Simulation summary

interstitial N near the interface of SiO2 on Si3N4, 3.1 Å into the amorphous Si3N4 from interface 1, bonded to 1 N + 2 Si at charge +1, bonded to 3 Si at charge -3; r²SCAN (remark: one site in one model; a metastable level in HSE06; the same calculation in HSE06 missed its lab check); ε(-1/-2) − E<sub>VBM</sub>, a-Si<sub>3</sub>N<sub>4</sub>: 2.45 eV; ε(-2/-3) − E<sub>VBM</sub>, a-Si<sub>3</sub>N<sub>4</sub>: 2.54 eV